substitutional F at the O site in a-InGaZnO with In:Ga:Zn = 2:1:3, mean over sites by HSE06 (remark: a learned potential made the glass; not checked against measurements; some of the neutral vacancies are shallow in r2SCAN, and may ionise in a larger cell) => Fermi level, counted upwards from the conduction band minimum, at which the ion takes two electrons and parts into a neutral O vacancy and a distant ion (charge +1) 0.71 eV